Computed values

* amorphous In-Zn oxide (In:Zn = 2:1): r²SCAN (remark: a learned potential made the glass) share of O atoms with coordination number 3 23 %, share of O atoms with coordination number 4 76 %, share of O atoms with coordination number 5 2 %